Calculated properties

r²SCAN+rVV10 predicts that a single Ta adatom on Cu(110) under 3% of biaxial tension (remark: this method missed its lab check on metal adatoms; one such structure, met by chance) has an adsorption energy of the atom from vacuum, after it has incorporated into or reconstructed the surface of -6.356 eV.